Computed values

When In2Al2NAs3 (space group Amm2) (+4.5% shear strain between [100] and [001]) is calculated with r2SCAN-L, the energy relative to the unstrained cell is 5.316 meV/atom and the shear stress is 1.728 GPa.
We ran EV93 on Al2FeRh3 (space group #123) ((001) biaxial strain, ε = -2.4%) and found that its density of states within about 0.2 eV of the Fermi level is 0.478 states/eV per atom, its spin polarisation near the Fermi level is -55.97 %, its largest spin moment on one atom is 3.174 μB, its magnetocrystalline anisotropy (positive for an easy axis) is 0.001 meV/atom, its magnetocrystalline anisotropy per volume (positive for an easy axis) is 0.017 MJ/m³ and its orbital moment of the most magnetic element is 0.049 μB.
We ran BLYP on B4UW (space group #65) (remark: doubtful) and found that its magnetic moment is 0.15 μB per atom.
When AlAs3Ga3Sb (space group #160) ((0001) biaxial strain, ε = +2.4%) is calculated with SCAN, the computed band gap is 0.00 eV.
We ran GGA-PBEsol on Ge2Ni2Np (space group #123) (ε_[001] = +1%, uniaxial) and found that its computed band gap is 0.00 eV.
We ran WC on HfNO2Sc (space group #24) (remark: doubtful: it includes the strain energy of another functional's geometry) and found that its formation energy is -2.78 eV per atom.
When As9Cs2Mg12Rb (space group #65) is calculated with HSE, the computed smallest direct gap is 1.824 eV.
We ran HSE on MnNiRhTa (space group #119) (ε_[001] = -0.75%, uniaxial) (remark: doubtful: it relaxed to a cell whose proportions differ from the given one's by over 8%) and found that its magnetic moment is 0.00 μB per atom.
When AlGa2N4Sc (space group #25) is calculated with PET-OMat-S (machine-learned potential), the volume is 12.2 Å³ per atom.
We ran r2SCAN+rVV10 on HP-Bi2O3 and found that its hole mass (harmonic mean over directions) is 1.093 m_e.
We ran HSE on KAg3HgC6N6 (space group P312) and found that its formation energy is 0.34 eV per atom.
We ran GGA-PBEsol on Au2CoCuIn2 (space group #156) and found that its volume is 16.2 Å³ per atom.
When B2InN4Sc (space group #156) is calculated with DFT-LDA (remark: doubtful), the mean electronic relative permittivity is 7.269 and the long-wavelength refractive index (mean over directions) is 2.696.
We ran N12 on FeInRuTa (space group #216) and found that its density of states within about 0.2 eV of the Fermi level is 0.215 states/eV per atom, its mean Fermi velocity is 2.149 10⁵ m/s, its shear modulus (Hill average) is 108.6 GPa, its Young's modulus (Hill average) is 280.3 GPa, its elastic constant C11 is 368.5 GPa and its elastic constant C12 is 150.0 GPa.
When C4HClN2S2 (space group P21/c) (at 1.5 GPa) is calculated with r2SCAN+D3(BJ) (remark: without LO-TO splitting), the highest zone-center phonon is 3172 cm⁻¹.
We ran GGA-PBEsol on CdPbSe4Sn2 (space group #65) and found that its energy relative to the P2/m order is -13.62 meV/atom.